First-principles data

When tetragonal Ba₃Si₄S [I4/mcm] is calculated with r2SCAN meta-GGA, the V/N is 29.6 Å³/atom.